Calculations on a Si dangling bond bonded to two C atoms and one N atom near the interface between nitrided SiO₂ and 4H-SiC(112̄0) (0.6 Å into the 4H-SiC from interface 1, total charge -1, reaction: Si-H + H in a bond of the channel → bare Si + H2) with r2SCAN (remark: one path at one site in one model; the same calculation in HSE06 missed its lab check) yield an energy of the initial state relative to the neutral dangling bond alone, H2 in the gas and an electron at the conduction edge of 4H-SiC of 1.28 eV and an energy of the final state relative to the neutral dangling bond alone, H2 in the gas and an electron at the conduction edge of 4H-SiC of -0.04 eV.